Computed values

bcc Mo Σ19 (116)[1-10] symmetric tilt grain boundary containing Ge, 1 solute atom per 0.61 nm² / r2SCAN meta-GGA (remark: this method missed its lab check) / min E_seg vs. substitutional solute in bulk Mo (E_seg < 0: segregation favored): -1.43 eV